First-principles data

Mg5S4Te (space group I-4m2, #119), -1% biaxial strain in the (001) plane; r2SCAN; volume 24.5 Å³/atom